At the HSE06 level, TlKF4 in P3121, trigonal shows a cell volume per atom of 17 Å^3/atom.
According to r2SCAN, Pd5Li2F12 in C2/m, monoclinic has a magnetic moment of 0.0 μ_B/atom.